Computed values

Se-substituted In₂O₃ (Ia-3, 6.25% of the In sublattice, dopant concentration 1.9×10²¹ cm⁻³) (periodic array of neutral dopants, site beside 6 O, at the undoped r2SCAN lattice, site symmetry 1, no spin-orbit coupling) was studied in TASK on r²SCAN geometries (remark: not checked against measurements; another form is close in energy, and other methods may prefer it), where its theoretical centroid of the lowest in-gap impurity band above the VBM equals 0.09 eV, its theoretical bottom of the lowest-lying impurity band within the bandgap, relative to the VBM equals 0.05 eV, its theoretical top of the lowest impurity band in the gap above the valence band edge equals 0.15 eV, its occupancy of the lowest in-gap impurity band equals 100 %, its share on Se of the lowest impurity band in the gap equals 0.0 % and its share of the lowest impurity band in the gap residing on Se's neighboring atoms equals 33 %.
Within r²SCAN, MgZnO2 (Pmc21) with Sn on 3.12% of the Mg sites (6.6×10²⁰ cm⁻³) (ordered alloy, periodic array of neutral dopants, at the undoped r2SCAN lattice, no spin-orbit coupling) (remark: not checked against measurements) is found to have a theoretical centroid of the lowest in-gap impurity band above the VBM of 0.09 eV, a theoretical bottom of the lowest-lying impurity band within the bandgap, relative to the VBM of 0.05 eV, a theoretical top of the lowest impurity band in the gap above the valence band edge of 0.13 eV, an occupancy of the lowest in-gap impurity band of 100 %, a share on Sn of the lowest impurity band in the gap of 0.0 % and a share of the lowest impurity band in the gap residing on Sn's neighboring atoms of 17 %.
2H-WS₂ (space group P63/mmc) with Ru replacing 4.17% of the W atoms (7.7×10²⁰ cm⁻³) (bulk layered crystal, periodic array of neutral dopants, at the undoped r2SCAN+rVV10 lattice, site symmetry mm2, no spin-orbit coupling) was studied in LAK on r²SCAN+rVV10 geometries (remark: not checked against measurements; another form is close in energy, and other methods may prefer it; the valence band edge is ill-defined), where its theoretical centroid of the lowest in-gap impurity band above the VBM equals 0.24 eV, its theoretical bottom of the lowest-lying impurity band within the bandgap, relative to the VBM equals 0.18 eV, its theoretical top of the lowest impurity band in the gap above the valence band edge equals 0.29 eV, its occupancy of the lowest in-gap impurity band equals 100 %, its share on Ru of the lowest impurity band in the gap equals 21 % and its share of the lowest impurity band in the gap residing on Ru's neighboring atoms equals 12 %.